First-principles data

crystal & space group & system & functional & calculated direct gap E$_g$,dir [eV] \\
\hline
Cu$_2$SnCl$_6$ & R$\bar{3}$, #148 & - & HSE06+D3 & 2.312 \\
ZnHfN$_2$ & P3m1, #156 & at p = 15 GPa & PBEsol & 2.915 \\